Simulation summary

HSE06 hybrid DFT run on Sc4HfAl2 [R-3m, rhombohedral], (10-11) face, 8.2-Å-thick slab finished: density of states within about 0.2 eV of the Fermi level = 0.888 states/eV per atom
SCAN+rVV10 run on Y8Ru [P-62m, hexagonal] finished: density of states within about 0.4 eV of the Fermi level = 1.244 states/eV per atom
HSE06 hybrid DFT run on Sc4P3Te [P63/mmc, hexagonal], Se at the P position (site 1 of 2), substitution level 1/18 finished: substitution energy = -0.45 eV
GW (G0W0@PBE) run on rocksalt SrSe finished: calculated band gap = 3.39 eV; vs experiment: optical gap 3.73 eV (NaCl type, 300 K, absorption edge)